Cr1 La2 O2 Se2 (P-1, triclinic) by r2SCAN meta-GGA -> Cr quadrupolar coupling constant CQ (absolute value) 7.80 MHz, frequency of the uppermost Cr NQR line 3.95 MHz, zz component of the O electric-field-gradient tensor in its principal axis system 2.46 ×10²¹ V/m², O quadrupolar asymmetry parameter ηQ 0.38, O quadrupolar coupling constant CQ (absolute value) 1.52 MHz, frequency of the uppermost O NQR line 0.445 MHz
CaMnInBr5 (C2/c) by r2SCAN+U+rVV10 -> Mn quadrupolar coupling constant CQ (absolute value) 14.2 MHz, frequency of the uppermost Mn NQR line 4.14 MHz, zz component of the In electric-field-gradient tensor in its principal axis system 6.46 ×10²¹ V/m², In quadrupolar asymmetry parameter ηQ 0.23, In quadrupolar coupling constant CQ (absolute value) 121 MHz, frequency of the uppermost In NQR line 20.0 MHz
Al1 Ba2 Ga3 Mg4 (P-4m2, tetragonal) by r2SCAN meta-GGA -> Al quadrupolar coupling constant CQ (absolute value) 9.34 MHz, frequency of the uppermost Al NQR line 2.80 MHz
NbPd4Ge (C2/c) by r2SCAN meta-GGA -> Ge quadrupolar coupling constant CQ (absolute value) 21.9 MHz, frequency of the uppermost Ge NQR line 3.64 MHz